Relaxed structures from a DFT study of W on Si's site near the interface of Si4O5N2 on Si(001)

They can include metastable forms and reference structures, such as a clean host or a free molecule. Learned potentials proposed many of the starting structures, and made any amorphous part.

A periodic cell (H6N22O54Si153W), relaxed in r2SCAN:
236
Lattice="11.5491 0 0 0 11.5491 0 -0.5436 -0.5228 28.8671" pbc="T T T"
O 10.905 7.316 0.167
O 3.3 11.322 0.337
O 0.387 11.309 0.355
Si 10.301 11.426 0.535
Si 2.088 3.436 0.553
O 5.119 6.03 0.569
Si 4.548 7.545 0.632
Si 4.943 11.264 0.635
Si 5.12 3.292 0.793
Si 9.215 3.87 0.763
Si 9.46 7.463 1.011
Si 2.246 7.56 1.008
Si 1.848 11.34 1.156
O 5.54 8.074 1.815
Si 9.55 1.776 1.876
Si 5.403 5.238 2.022
Si 1.732 5.468 1.963
Si 9.537 9.587 1.983
Si 5.464 1.481 2.127
Si 1.856 1.811 2.286
Si 9.29 5.587 2.329
Si 5.521 9.659 2.287
Si 1.813 9.395 2.384
Si 7.553 1.725 3.284
Si 11.361 1.851 3.446
Si 11.377 5.557 3.429
Si 7.593 9.651 3.403
Si 3.577 5.544 3.482
Si 7.29 5.631 3.463
Si 11.333 9.451 3.523
Si 3.705 1.71 3.665
Si 3.679 9.547 3.744
Si 7.449 7.626 4.74
Si 7.555 -0.068 4.832
Si 7.468 3.658 4.75
Si 11.337 7.495 4.818
Si 11.352 11.439 4.801
Si 3.683 3.688 4.919
Si 11.361 3.707 4.871
Si 3.671 7.493 4.871
Si 3.638 11.425 5.066
Si 9.384 7.528 6.139
Si 9.459 -0.11 6.198
Si 1.732 3.685 6.242
Si 5.62 3.676 6.23
Si 9.395 3.704 6.169
Si 1.716 7.532 6.192
Si 5.599 7.558 6.208
Si 5.643 11.414 6.244
Si 1.66 11.43 6.262
Si 9.404 5.63 7.547
Si 1.695 9.472 7.542
Si 9.425 9.474 7.513
Si 1.712 1.78 7.614
Si 5.607 1.765 7.6
Si 9.438 1.792 7.571
Si 1.733 5.628 7.584
Si 5.633 5.627 7.567
Si 5.594 9.478 7.576
Si 3.664 1.753 8.927
Si 7.522 1.758 8.944
Si 3.683 5.635 8.925
Si 11.342 5.632 8.929
Si 3.628 9.498 8.886
Si 7.525 9.483 8.917
Si 11.342 9.484 8.905
Si 11.351 1.779 8.957
Si 7.522 5.631 8.956
Si -0.185 -0.161 10.311
Si 3.646 -0.165 10.291
Si 7.514 -0.161 10.319
Si -0.184 3.696 10.293
Si 3.675 3.678 10.264
Si 7.514 3.68 10.275
Si -0.183 7.588 10.274
Si 3.65 7.597 10.263
Si 7.525 7.581 10.288
Si 9.429 3.645 11.615
Si 1.762 3.659 11.635
Si 5.592 3.686 11.626
Si 9.458 7.608 11.632
Si 5.576 7.662 11.612
Si 1.752 -0.168 11.689
Si 5.557 -0.159 11.661
Si 9.447 -0.154 11.681
Si 1.738 7.562 11.659
Si 9.476 5.613 12.839
Si 5.535 5.695 12.843
Si 5.563 1.76 13.011
Si 1.751 5.587 12.961
Si 1.742 1.758 13.059
Si 9.438 1.762 13.051
Si 1.797 9.466 13.081
Si 5.613 9.526 13.11
Si 9.446 9.497 13.075
Si 7.512 5.777 14.039
Si -0.218 5.437 14.242
Si 3.695 5.67 14.302
Si -0.189 1.711 14.435
Si 7.479 1.727 14.378
Si 3.676 1.814 14.429
Si -0.157 9.425 14.401
Si 3.711 9.461 14.523
Si 7.555 9.628 14.514
Si 7.33 3.861 15.282
Si -0.125 7.363 15.517
Si 7.529 7.55 15.587
Si 3.617 3.806 15.742
Si -0.183 -0.228 15.811
Si 3.746 -0.097 15.808
Si -0.262 3.614 15.828
Si 3.739 7.472 15.861
Si 7.63 -0.01 16.053
Si 9.072 3.859 16.74
Si 5.627 4.448 16.798
Si 9.489 7.08 16.763
Si 5.781 6.801 16.946
Si 1.691 6.867 16.903
Si 1.758 0.199 17.004
H 1.739 1.697 17.007
Si 1.706 4.368 17.052
Si 5.593 -0.038 17.302
N 9.288 5.426 17.407
Si 9.688 -0.031 17.484
O 8.315 2.756 17.772
O 1.388 7.827 18.207
O 5.378 10.113 18.202
O 6.054 3.958 18.345
N 5.665 1.348 18.42
N 9.778 7.633 18.399
O 1.984 3.717 18.543
O 6.28 6.981 18.506
O 9.477 10.233 18.454
O 10.241 1.109 18.563
Si 6.914 2.603 18.601
Si 9.703 6.008 18.939
Si 1.857 -0.046 19.33
Si 9.393 8.932 19.407
O 11.132 5.442 19.457
Si 4.441 9.941 19.543
N 3.571 -0.103 19.602
O 3.435 8.663 19.551
Si 1.825 8.369 19.656
Si 4.551 1.322 19.778
N 1.057 1.488 19.946
Si 7.138 7.069 19.882
Si 1.93 3.043 20.021
N 7.806 8.67 20.006
N 1.191 9.986 19.979
Si 10.883 1.311 20.059
O 7.419 2.331 20.106
N 8.488 5.936 20.118
N 3.497 2.531 20.555
O 1.367 7.107 20.66
O 10.389 9.01 20.738
O 7.579 -0.289 20.793
Si 0.452 5.709 20.809
O 5.426 9.716 20.807
O 10.651 -0.019 20.948
O 10.162 2.489 20.919
H 6.149 6.843 20.936
O 1.33 4.299 20.967
Si 7.032 9.758 21.058
Si -0.064 10.16 21.139
Si 7.062 1.194 21.228
N 5.381 1.159 21.329
Si 9.021 5.668 21.724
N 10.756 5.894 22.024
H 2.908 0.537 22.072
Si 3.895 1.619 22.055
O 8.622 4.178 22.21
Si 9.25 2.696 22.268
O 8.003 1.664 22.459
O 8.115 6.722 22.557
O 7.342 9.302 22.596
O 0.666 10.243 22.593
Si 7.256 7.852 23.317
O 5.668 7.466 23.37
O 3.983 2.052 23.624
O 10.152 2.529 23.592
Si 10.965 6.209 23.71
H 1.222 4.744 23.753
O 10.794 7.791 24.073
Si 1.061 10.848 24.067
O 2.535 -0.055 24.344
O 0.013 0.48 24.348
H 7.08 4.429 24.336
N 0.88 5.53 24.292
O 3.261 8.145 24.328
O 9.658 5.57 24.455
Si 4.737 7.561 24.689
Si 3.606 1.05 24.89
Si 10.599 1.648 24.86
N 7.862 7.795 24.92
N 0.901 9.51 25.11
N 7.12 4.998 25.17
Si 8.4 6.127 25.317
Si 10.922 8.8 25.344
O 4.93 0.284 25.423
O 4.617 6.078 25.378
O 9.813 9.966 25.449
Si 2.23 8.55 25.536
O 9.359 0.988 25.678
O -0.094 2.653 25.824
N 5.41 8.667 25.826
Si 1.378 5.612 25.943
Si 7.093 8.887 26.034
N 7.311 10.617 26.03
O 3.052 1.988 26.083
Si 5.746 5.191 26.17
O 1.859 7.127 26.213
Si 8.946 -0.474 26.272
O 2.489 4.505 26.353
O 2.987 9.44 26.639
Si 5.947 -0.046 26.665
O 10.894 7.971 26.728
N 5.113 3.716 26.798
N 8.878 6.191 26.945
Si 3.415 3.318 26.97
N 0.014 5.331 26.964
Si 4.471 9.137 27.175
O 6.486 1.341 27.306
O 6.304 6.069 27.429
Si 10.461 6.567 27.425
W -0.293 3.468 27.5
O 7.478 8.425 27.552
O 9.233 -0.506 27.869
Si 6.091 2.794 27.944
N 5.117 10.568 27.894
Si 7.635 6.838 27.95
O 4.357 7.91 28.206
O 0.497 2.031 28.411
O 7.504 3.427 28.471
H 1.192 7.324 28.523
N 3.114 2.962 28.655
O 10.044 3.787 28.819

A periodic cell (H6N22O54Si153W, charge +1, net moment 1 μB), relaxed in r2SCAN:
236
Lattice="11.5491 0 0 0 11.5491 0 -0.5436 -0.5228 28.8671" pbc="T T T"
O 10.914 7.376 0.147
O 3.316 11.341 0.334
O 0.412 11.4 0.315
Si 10.312 11.421 0.487
Si 9.187 3.705 0.601
O 5.133 6.019 0.594
Si 4.958 11.257 0.645
Si 4.595 7.547 0.652
Si 5.136 3.256 0.844
Si 2.293 3.658 0.946
Si 9.471 7.462 1.015
Si 2.311 7.595 1.06
Si 1.863 11.372 1.137
O 5.609 8.074 1.812
Si 9.519 1.719 1.883
Si 5.49 5.227 2.032
Si 9.564 9.586 1.973
Si 5.476 1.447 2.168
Si 9.483 5.479 2.163
Si 1.919 5.608 2.227
Si 1.858 1.807 2.326
Si 5.561 9.659 2.29
Si 1.831 9.441 2.393
Si 7.561 1.687 3.322
Si 7.462 5.56 3.367
Si 7.633 9.645 3.405
Si 11.347 1.847 3.454
Si 11.444 5.55 3.474
Si 11.352 9.452 3.526
Si 3.777 5.603 3.625
Si 3.722 1.71 3.702
Si 3.716 9.566 3.746
Si 7.52 3.641 4.748
Si 7.539 7.578 4.685
Si 11.373 7.5 4.835
Si 11.369 11.432 4.812
Si 11.391 3.692 4.896
Si 3.755 7.551 4.943
Si 7.583 11.451 4.862
Si 3.736 3.684 4.966
Si 3.666 11.422 5.093
Si 5.68 3.664 6.249
Si 9.426 3.692 6.189
Si 1.758 7.53 6.206
Si 9.424 7.524 6.15
Si 5.704 7.557 6.213
Si 9.486 11.43 6.22
Si 1.767 3.676 6.262
Si 1.68 11.421 6.275
Si 5.674 11.403 6.267
Si 9.456 9.466 7.53
Si 1.741 1.77 7.629
Si 5.651 1.756 7.619
Si 9.467 1.783 7.591
Si 1.759 5.624 7.596
Si 5.672 5.622 7.572
Si 9.432 5.623 7.557
Si 1.721 9.464 7.557
Si 5.655 9.467 7.592
Si 3.697 1.745 8.933
Si 3.715 5.626 8.926
Si 11.366 5.625 8.939
Si 3.666 9.479 8.884
Si 7.565 9.484 8.945
Si 11.369 9.474 8.92
Si 7.555 1.748 8.967
Si -0.17 1.771 8.972
Si 7.551 5.625 8.969
Si -0.165 -0.17 10.322
Si 3.674 -0.179 10.29
Si 7.542 -0.165 10.344
Si -0.165 3.688 10.303
Si 3.696 3.67 10.268
Si 7.534 3.675 10.288
Si -0.166 7.577 10.286
Si 3.671 7.584 10.266
Si 7.545 7.573 10.301
Si 9.446 3.637 11.626
Si 1.781 3.651 11.64
Si 5.607 3.679 11.634
Si 9.473 7.597 11.643
Si 5.592 7.652 11.62
Si 1.775 -0.18 11.689
Si 5.574 -0.168 11.67
Si 9.471 -0.16 11.698
Si 1.757 7.547 11.66
Si 9.485 5.604 12.85
Si 5.542 5.687 12.853
Si 5.568 1.753 13.017
Si 1.758 5.577 12.967
Si 1.751 1.747 13.06
Si 9.449 1.757 13.063
Si 1.813 9.452 13.076
Si 5.62 9.516 13.115
Si 9.454 9.487 13.082
Si 7.519 5.767 14.048
Si -0.212 5.422 14.252
Si 3.696 5.665 14.308
Si -0.181 1.701 14.442
Si 7.481 1.72 14.381
Si 3.679 1.807 14.433
Si -0.143 9.404 14.39
Si 3.716 9.453 14.526
Si 7.557 9.618 14.516
Si 7.324 3.85 15.289
Si -0.129 7.352 15.521
Si 7.523 7.544 15.591
Si 3.606 3.799 15.743
Si -0.183 -0.256 15.792
Si 3.737 -0.106 15.81
Si -0.27 3.6 15.841
Si 3.729 7.468 15.867
Si 7.611 -0.021 16.051
Si 9.058 3.847 16.755
Si 5.612 4.444 16.793
Si 9.481 7.076 16.766
Si 5.768 6.795 16.942
Si 1.681 6.865 16.912
Si 1.744 0.185 17
H 1.725 1.684 17.007
Si 1.697 4.368 17.055
Si 5.572 -0.047 17.314
Si 9.67 -0.065 17.44
N 9.274 5.421 17.41
O 8.292 2.755 17.797
O 1.361 7.82 18.218
O 5.351 10.109 18.218
O 6.023 3.956 18.344
N 5.633 1.34 18.434
N 9.761 7.63 18.407
O 9.444 10.229 18.448
O 10.25 1.09 18.483
O 6.252 6.971 18.508
Si 6.879 2.602 18.605
O 1.975 3.729 18.551
Si 9.682 6.005 18.94
Si 1.83 -0.049 19.326
Si 9.364 8.932 19.406
O 11.109 5.437 19.462
N 3.538 -0.108 19.618
O 3.397 8.662 19.563
Si 4.408 9.935 19.554
Si 1.789 8.37 19.665
Si 4.515 1.316 19.791
N 1.03 1.494 19.926
Si 7.111 7.062 19.879
Si 10.854 1.319 19.984
Si 1.905 3.045 20.02
N 7.778 8.661 20.007
N 1.156 9.99 19.993
O 7.355 2.332 20.121
N 8.464 5.932 20.119
N 3.466 2.531 20.568
O 1.331 7.109 20.676
O 7.53 -0.302 20.79
O 10.078 2.515 20.77
Si 0.429 5.705 20.809
O 10.347 9.034 20.75
O 5.389 9.695 20.82
O 10.606 0.013 20.908
H 6.132 6.835 20.944
O 1.305 4.297 20.977
Si 6.995 9.742 21.057
Si -0.111 10.194 21.131
Si 7.002 1.175 21.225
N 5.328 1.139 21.354
Si 8.995 5.655 21.717
N 10.73 5.877 22.029
H 2.842 0.563 22.096
Si 3.848 1.627 22.071
Si 9.201 2.67 22.141
O 8.604 4.162 22.205
O 7.962 1.654 22.434
O 8.097 6.69 22.584
O 7.309 9.279 22.598
O 0.592 10.322 22.605
Si 7.229 7.832 23.317
O 10.194 2.39 23.378
O 5.646 7.428 23.386
O 3.933 2.069 23.649
H 1.284 4.807 23.706
Si 10.937 6.187 23.706
O 10.772 7.769 24.069
Si 1.058 10.864 24.077
N 0.862 5.513 24.296
O 3.237 8.125 24.337
O 2.543 -0.069 24.365
H 7.042 4.414 24.354
O 0.062 0.506 24.494
O 9.647 5.546 24.49
Si 10.485 1.6 24.727
Si 4.711 7.539 24.698
Si 3.582 1.064 24.916
N 7.836 7.779 24.927
N 0.891 9.501 25.088
N 7.09 4.973 25.196
Si 8.366 6.116 25.319
Si 10.899 8.819 25.298
O 4.568 6.055 25.397
O 9.784 9.98 25.362
O 4.921 0.326 25.452
O 9.242 0.961 25.541
Si 2.215 8.554 25.54
O -0.454 2.793 25.673
N 5.383 8.65 25.83
Si 1.367 5.627 25.93
Si 7.063 8.868 26.042
N 7.282 10.596 26.037
O 2.997 1.971 26.138
Si 5.706 5.175 26.187
O 1.841 7.129 26.234
Si 8.914 11.062 26.216
O 2.352 4.448 26.456
Si 5.943 -0.037 26.677
O 10.849 8.051 26.718
O 2.968 9.437 26.65
N 5.042 3.711 26.82
N -0.042 5.413 26.94
Si 3.358 3.296 27.042
N 8.855 6.186 26.955
Si 4.458 9.138 27.181
O 6.507 1.353 27.318
W -0.498 3.598 27.31
O 6.275 6.061 27.434
Si 10.415 6.663 27.411
O 7.457 8.409 27.561
O 9.277 -0.492 27.802
N 5.113 10.57 27.896
Si 6.013 2.779 27.956
Si 7.603 6.824 27.971
O 9.582 2.882 28.107
O 4.358 7.909 28.212
O 7.287 3.544 28.619
H 1.215 7.189 28.569
N 3.103 2.973 28.747
O 0.482 3.256 28.776

A periodic cell (H6N22O54Si153W, charge +1, net moment 1 μB), relaxed in r2SCAN:
236
Lattice="11.5491 0 0 0 11.5491 0 -0.5436 -0.5228 28.8671" pbc="T T T"
O 10.904 7.346 0.175
O 3.308 11.333 0.324
O 0.399 11.373 0.316
Si 10.305 11.439 0.504
O 5.146 6.024 0.583
Si 4.57 7.537 0.637
Si 4.953 11.259 0.631
Si 2.255 3.452 0.746
Si 5.224 3.296 0.834
Si 9.203 3.872 0.766
Si 9.452 7.476 1.021
Si 2.27 7.557 1.009
Si 1.855 11.33 1.129
O 5.562 8.078 1.811
Si 9.555 1.777 1.871
Si 5.454 5.253 2.045
Si 1.765 5.489 2.009
Si 9.538 9.605 1.974
Si 5.494 1.463 2.14
Si 1.867 1.76 2.323
Si 9.309 5.594 2.33
Si 5.528 9.662 2.287
Si 1.809 9.394 2.372
Si 7.571 1.723 3.301
Si 11.387 5.553 3.445
Si 7.599 9.664 3.405
Si 11.357 1.854 3.453
Si 3.623 5.545 3.505
Si 7.323 5.643 3.486
Si 11.333 9.454 3.515
Si 3.737 1.704 3.681
Si 3.68 9.55 3.735
Si 7.468 7.641 4.749
Si 7.572 -0.068 4.846
Si 7.482 3.66 4.76
Si 11.345 7.501 4.821
Si 11.361 11.435 4.804
Si 3.696 3.683 4.932
Si 11.369 3.705 4.884
Si 3.681 7.502 4.877
Si 3.649 11.416 5.074
Si 9.397 7.532 6.149
Si 9.473 -0.112 6.208
Si 5.633 3.674 6.239
Si 9.403 3.702 6.181
Si 1.724 7.532 6.195
Si 5.611 7.562 6.211
Si 1.741 3.682 6.251
Si 1.668 11.429 6.266
Si 5.654 11.412 6.251
Si 1.702 9.47 7.547
Si 9.438 9.475 7.524
Si 1.718 1.777 7.621
Si 5.614 1.762 7.607
Si 9.447 1.79 7.581
Si 1.738 5.629 7.587
Si 5.64 5.628 7.569
Si 9.412 5.631 7.553
Si 5.603 9.477 7.583
Si 3.67 1.751 8.931
Si 7.529 1.755 8.95
Si 3.69 5.633 8.926
Si 11.348 5.631 8.934
Si 3.635 9.496 8.889
Si 7.533 9.482 8.922
Si 11.351 9.483 8.913
Si 11.358 1.778 8.965
Si 7.528 5.631 8.959
Si -0.18 -0.163 10.317
Si 3.65 -0.167 10.294
Si 7.518 -0.164 10.324
Si -0.179 3.695 10.298
Si 3.678 3.677 10.265
Si 7.517 3.679 10.277
Si -0.178 7.585 10.279
Si 3.654 7.594 10.264
Si 7.529 7.579 10.291
Si 9.431 3.643 11.617
Si 1.766 3.657 11.638
Si 5.594 3.684 11.627
Si 9.46 7.604 11.634
Si 5.579 7.659 11.614
Si 1.756 -0.17 11.692
Si 5.56 -0.162 11.664
Si 9.45 -0.157 11.684
Si 1.743 7.557 11.66
Si 9.475 5.61 12.841
Si 5.535 5.692 12.845
Si 5.562 1.759 13.012
Si 1.751 5.584 12.963
Si 1.742 1.756 13.06
Si 9.438 1.76 13.053
Si 1.801 9.461 13.078
Si 5.612 9.522 13.111
Si 9.445 9.493 13.075
Si 7.511 5.774 14.041
Si -0.219 5.43 14.244
Si 3.693 5.669 14.304
Si -0.19 1.707 14.435
Si 7.476 1.726 14.377
Si 3.675 1.812 14.429
Si -0.154 9.416 14.392
Si 3.711 9.458 14.523
Si 7.552 9.624 14.512
Si 7.325 3.858 15.284
Si -0.129 7.359 15.514
Si 7.522 7.549 15.588
Si 3.611 3.804 15.74
Si -0.185 -0.242 15.798
Si 3.741 -0.1 15.806
Si -0.269 3.608 15.831
Si 3.733 7.471 15.863
Si 7.62 -0.014 16.048
Si 9.065 3.855 16.745
Si 5.618 4.447 16.795
Si 9.484 7.08 16.76
Si 5.773 6.799 16.945
Si 1.684 6.866 16.904
Si 1.75 0.193 16.997
H 1.729 1.692 17.003
Si 1.7 4.368 17.049
Si 5.583 -0.042 17.304
N 9.284 5.426 17.406
Si 9.677 -0.047 17.458
O 8.305 2.757 17.782
O 1.373 7.82 18.211
O 5.368 10.111 18.208
O 6.038 3.957 18.343
N 5.651 1.344 18.425
N 9.772 7.635 18.398
O 9.457 10.235 18.45
O 10.246 1.1 18.519
O 1.979 3.724 18.543
O 6.266 6.974 18.509
Si 6.897 2.603 18.599
Si 9.7 6.011 18.935
Si 1.846 -0.048 19.322
Si 9.378 8.934 19.402
O 11.126 5.443 19.46
Si 4.427 9.938 19.545
N 3.556 -0.106 19.607
O 3.418 8.662 19.552
Si 1.81 8.369 19.656
Si 4.535 1.318 19.78
N 1.047 1.492 19.932
Si 7.129 7.064 19.878
Si 10.872 1.315 20.016
Si 1.921 3.044 20.016
N 7.794 8.665 20.005
N 1.176 9.988 19.981
O 7.39 2.329 20.11
N 8.486 5.939 20.117
N 3.484 2.531 20.558
O 1.355 7.109 20.669
O 10.368 9.023 20.741
O 7.557 -0.298 20.793
O 10.124 2.504 20.84
Si 0.451 5.707 20.806
O 5.407 9.704 20.812
O 10.633 0 20.929
H 6.152 6.834 20.944
O 1.325 4.297 20.971
Si 7.013 9.748 21.055
Si -0.086 10.178 21.127
Si 7.032 1.182 21.221
N 5.356 1.147 21.339
Si 9.021 5.664 21.715
N 10.758 5.878 22.033
H 2.875 0.552 22.085
Si 3.873 1.624 22.058
Si 9.22 2.688 22.19
O 8.612 4.176 22.2
O 7.983 1.658 22.441
O 8.128 6.705 22.578
O 7.325 9.286 22.596
O 0.631 10.276 22.594
Si 7.251 7.837 23.312
O 5.669 7.429 23.377
O 10.16 2.478 23.485
O 3.961 2.062 23.634
H 1.306 4.786 23.726
Si 10.968 6.179 23.715
O 10.798 7.757 24.095
Si 1.059 10.853 24.062
H 7.08 4.424 24.334
N 0.885 5.494 24.314
O 3.257 8.12 24.326
O 2.528 -0.049 24.357
O 0.022 0.483 24.412
O 9.674 5.536 24.485
Si 4.731 7.533 24.688
Si 10.508 1.606 24.772
Si 3.597 1.059 24.899
N 7.86 7.78 24.92
N 0.904 9.504 25.095
N 7.126 4.98 25.178
Si 8.4 6.119 25.311
Si 10.922 8.806 25.328
O 4.921 0.291 25.428
O 4.602 6.047 25.384
O 9.805 9.966 25.411
Si 2.233 8.552 25.527
O 9.271 0.968 25.595
O -0.309 2.695 25.769
N 5.401 8.638 25.826
Si 1.407 5.618 25.946
Si 7.081 8.863 26.031
N 7.293 10.589 26.023
O 3.042 1.986 26.114
Si 5.746 5.173 26.172
O 1.863 7.13 26.224
Si 8.92 11.057 26.237
O 2.44 4.476 26.458
O 2.986 9.44 26.633
Si 5.941 -0.059 26.659
O 10.891 8.025 26.745
N 5.118 3.699 26.807
N 8.885 6.187 26.947
Si 3.431 3.297 27.019
N 0.01 5.386 26.972
Si 4.468 9.126 27.172
O 6.501 1.323 27.3
W -0.405 3.565 27.378
O 6.306 6.053 27.429
Si 10.443 6.636 27.435
O 7.478 8.41 27.55
O 9.251 -0.475 27.828
Si 6.12 2.778 27.934
N 5.12 10.555 27.889
Si 7.629 6.826 27.956
O 4.351 7.899 28.202
O 0.677 2.463 28.359
O 7.534 3.423 28.433
H 1.209 7.278 28.519
N 3.199 2.967 28.726
O 10.006 3.802 28.765

A periodic cell (H6N22O54Si153W, charge +2), relaxed in r2SCAN:
236
Lattice="11.5491 0 0 0 11.5491 0 -0.5436 -0.5228 28.8671" pbc="T T T"
O 10.912 7.343 0.182
O 3.309 11.336 0.321
O 0.399 11.378 0.311
Si 10.303 11.437 0.49
O 5.153 6.022 0.587
Si 4.58 7.537 0.64
Si 4.954 11.256 0.628
Si 5.233 3.289 0.842
Si 2.285 3.499 0.771
Si 9.166 3.85 0.777
Si 9.454 7.476 1.024
Si 2.281 7.574 1.013
Si 1.855 11.339 1.121
O 5.572 8.079 1.813
Si 9.541 1.761 1.881
Si 5.468 5.251 2.045
Si 1.778 5.517 2.027
Si 9.537 9.607 1.975
Si 5.49 1.455 2.147
Si 1.856 1.777 2.309
Si 9.335 5.589 2.326
Si 5.53 9.662 2.289
Si 1.811 9.407 2.375
Si 7.562 1.717 3.311
Si 7.601 9.666 3.407
Si 11.352 1.857 3.452
Si 3.641 5.549 3.513
Si 7.341 5.635 3.48
Si 11.398 5.553 3.457
Si 11.334 9.458 3.514
Si 3.727 1.707 3.676
Si 3.683 9.553 3.737
Si 7.479 7.639 4.745
Si 7.484 3.658 4.765
Si 11.349 7.506 4.826
Si 11.361 11.435 4.808
Si 7.572 -0.072 4.855
Si 3.695 3.684 4.935
Si 11.371 3.703 4.891
Si 3.686 7.507 4.881
Si 3.646 11.42 5.074
Si 9.474 -0.109 6.213
Si 5.633 3.673 6.24
Si 9.405 3.702 6.185
Si 1.729 7.535 6.197
Si 9.4 7.536 6.152
Si 5.619 7.562 6.208
Si 1.744 3.682 6.255
Si 1.668 11.431 6.27
Si 5.651 11.416 6.253
Si 9.44 9.476 7.527
Si 1.719 1.778 7.626
Si 5.614 1.766 7.611
Si 9.449 1.792 7.586
Si 1.738 5.63 7.589
Si 5.639 5.63 7.568
Si 9.414 5.633 7.554
Si 1.704 9.471 7.551
Si 5.606 9.479 7.581
Si 3.671 1.753 8.936
Si 3.69 5.635 8.925
Si 11.349 5.633 8.935
Si 3.639 9.497 8.89
Si 7.533 9.486 8.923
Si 11.353 9.485 8.915
Si 7.529 1.756 8.952
Si 11.359 1.778 8.968
Si 7.528 5.632 8.957
Si -0.179 -0.162 10.317
Si 3.652 -0.165 10.296
Si 7.518 -0.161 10.325
Si -0.179 3.697 10.298
Si 3.677 3.68 10.267
Si 7.516 3.682 10.276
Si -0.178 7.585 10.279
Si 3.655 7.593 10.264
Si 7.527 7.58 10.288
Si 9.431 3.643 11.616
Si 1.765 3.659 11.64
Si 5.594 3.686 11.628
Si 9.458 7.606 11.632
Si 5.58 7.66 11.614
Si 1.756 -0.17 11.693
Si 5.562 -0.161 11.667
Si 9.45 -0.156 11.682
Si 1.743 7.559 11.659
Si 9.474 5.612 12.837
Si 5.53 5.694 12.845
Si 5.56 1.762 13.012
Si 9.438 1.76 13.05
Si 1.75 5.588 12.961
Si 1.742 1.757 13.059
Si 1.803 9.461 13.077
Si 5.611 9.523 13.11
Si 9.443 9.494 13.071
Si 7.511 5.775 14.043
Si -0.222 5.432 14.244
Si 3.689 5.673 14.307
Si -0.192 1.706 14.436
Si 7.477 1.726 14.378
Si 3.673 1.813 14.432
Si -0.156 9.415 14.388
Si 3.71 9.46 14.524
Si 7.552 9.625 14.511
Si 7.319 3.858 15.282
Si -0.129 7.361 15.513
Si 7.519 7.551 15.586
Si 3.607 3.805 15.739
Si -0.184 -0.245 15.792
Si 3.739 -0.1 15.808
Si -0.268 3.609 15.827
Si 3.73 7.476 15.866
Si 7.616 -0.015 16.045
Si 9.062 3.856 16.747
Si 5.615 4.448 16.797
Si 9.482 7.082 16.762
Si 5.771 6.801 16.947
Si 1.68 6.872 16.91
Si 1.747 0.189 17
H 1.722 1.688 17.003
Si 1.698 4.372 17.052
Si 5.581 -0.043 17.309
N 9.284 5.427 17.403
Si 9.677 -0.051 17.45
O 8.301 2.76 17.78
O 1.365 7.827 18.215
O 5.366 10.111 18.21
O 6.035 3.957 18.342
N 5.648 1.343 18.425
N 9.77 7.636 18.398
O 9.453 10.236 18.447
O 10.251 1.103 18.497
O 1.978 3.725 18.542
O 6.267 6.971 18.509
Si 6.893 2.603 18.6
Si 9.7 6.011 18.935
Si 1.845 -0.048 19.328
Si 9.375 8.936 19.403
O 11.127 5.445 19.457
Si 4.424 9.936 19.547
N 3.555 -0.106 19.609
O 3.413 8.664 19.551
Si 1.805 8.373 19.662
Si 4.532 1.318 19.782
N 1.046 1.493 19.928
Si 7.128 7.062 19.879
Si 10.87 1.322 19.996
Si 1.921 3.044 20.015
N 7.791 8.662 20.006
N 1.174 9.992 19.997
O 7.386 2.327 20.11
N 8.486 5.936 20.117
N 3.483 2.532 20.558
O 1.353 7.11 20.671
O 10.362 9.03 20.744
O 7.551 -0.303 20.794
O 10.116 2.516 20.808
Si 0.453 5.706 20.803
O 5.404 9.699 20.815
O 10.619 0.01 20.91
H 6.153 6.83 20.947
O 1.325 4.298 20.97
Si 7.009 9.743 21.057
Si -0.099 10.192 21.13
Si 7.027 1.177 21.22
N 5.352 1.146 21.342
Si 9.024 5.658 21.712
N 10.761 5.873 22.032
H 2.868 0.561 22.088
Si 3.871 1.629 22.061
Si 9.22 2.682 22.163
O 8.619 4.171 22.205
O 7.986 1.656 22.435
O 8.137 6.696 22.586
O 7.325 9.278 22.598
O 0.594 10.319 22.609
Si 7.256 7.829 23.311
O 10.183 2.441 23.441
O 5.675 7.415 23.38
O 3.96 2.065 23.64
H 1.31 4.777 23.727
Si 10.971 6.173 23.71
O 10.805 7.75 24.094
Si 1.059 10.867 24.076
H 7.09 4.416 24.333
N 0.886 5.483 24.317
O 3.261 8.11 24.325
O 2.537 -0.054 24.357
O 0.051 0.505 24.494
O 9.69 5.526 24.497
Si 10.472 1.59 24.75
Si 4.735 7.521 24.687
Si 3.601 1.058 24.9
N 7.866 7.77 24.922
N 0.909 9.502 25.089
N 7.136 4.967 25.181
Si 8.407 6.111 25.309
Si 10.928 8.805 25.319
O 4.925 0.293 25.433
O 4.604 6.034 25.385
O 9.809 9.961 25.402
Si 2.24 8.555 25.522
O 9.23 0.952 25.557
O -0.446 2.734 25.775
N 5.403 8.624 25.828
Si 1.43 5.621 25.935
Si 7.082 8.848 26.033
N 7.289 10.572 26.025
O 3.039 1.977 26.123
Si 5.752 5.162 26.168
O 1.869 7.131 26.224
Si 8.912 11.045 26.223
O 2.433 4.462 26.459
O 2.991 9.438 26.632
Si 5.944 -0.066 26.659
O 10.9 8.028 26.743
N 5.117 3.689 26.803
N 8.901 6.174 26.949
Si 3.435 3.288 27.022
N 0.037 5.391 27
Si 4.472 9.119 27.171
O 6.512 1.314 27.302
W -0.403 3.594 27.366
O 6.314 6.04 27.427
Si 10.447 6.653 27.443
O 7.487 8.395 27.551
O 9.26 -0.465 27.813
Si 6.105 2.763 27.932
N 5.123 10.549 27.891
Si 7.636 6.812 27.957
O 4.355 7.893 28.202
O 0.743 2.575 28.317
O 7.492 3.437 28.461
H 1.213 7.277 28.521
N 3.213 2.978 28.736
O 9.927 3.71 28.663
